WMoTe4 (No. 51), two-dimensional structure, 2-layer by LDA (VWN) (remark: doubtful) -> electron effective mass 1.32 m_e